Within Tersoff (force field), ordered Ge₀.₄Si₀.₆ [Imma] (ε_biax = -2% in the (010) plane) is found to have a volume of 20.4 Å³ per atom.